Calculated properties

crystal, symmetry, system, functional, Ir isomer shift δ (vs. Ir metal) [mm/s]
MgIr4Zn2Sn, P4/mmm, 193Ir Mössbauer spectrum, r2SCAN meta-GGA, -1.14
Y6IrSb2, P-62m, 193Ir Mössbauer spectrum, r²SCAN+rVV10, 2.13
BaIrAsF, P4/nmm, 193Ir Mössbauer spectrum, r2SCAN meta-GGA, -0.94
FeIrZn, Imm2, 193Ir Mössbauer spectrum, r2SCAN meta-GGA, 0.04